First-principles data

Crystal & Symmetry & System & Method & Specific surface energy [J/m²] \\
\hline
BaCu2In & P63/mmc & (10-10) surface, 3.9 Å film & DFT (PBEsol) & 1.00 \\
Pt3Pd2Ga intermetallic & C2/m & (010)-oriented surface, 4.2 Å thin film & PET-MAD-S 1.6 (machine-learned potential) & 1.85 \\
tantalum nickel germanide Ta2NiGe & P2_1/m & (010)-oriented surface, 3.6 Å thin film & DFT (r2SCAN) & 2.41 \\
WRu3 intermetallic & I4/mmm & (100)-oriented surface, 7.6 Å thin film & MACE-MPA-0 (machine-learned potential) & 2.89 \\